Calculated properties

1. tetragonal Pd9Cr2Nb (P4/mmm): r2SCAN meta-GGA a-axis lattice constant 3.912 Å, lattice constant c 11.73 Å
2. monoclinic ThLi2Rb2O4 (C2/m), F_O (4-fold site), 1/16 substitution: r2SCAN meta-GGA a-axis lattice constant 13.00 Å, b-axis lattice constant 3.636 Å, lattice constant c 7.039 Å, mean dopant–neighbour distance over the 4 closest atoms 2.110 Å, relative change in mean atomic volume 4.472 %
3. hexagonal BiHf4AsP2 (P-6m2), Ti_Hf (3-fold site), 1/16 substitution: r2SCAN meta-GGA a-axis lattice constant 3.759 Å, lattice constant c 12.95 Å, mean dopant–neighbour distance over the 3 closest atoms 2.482 Å, relative change in mean atomic volume -0.660 %
4. cubic InAuCd (F-43m): r2SCAN meta-GGA a-axis lattice constant 6.529 Å, mass density 10.12 g cm⁻³, mean nearest-neighbor separation 2.827 Å, average bond length from In to its 4 closest atoms 2.827 Å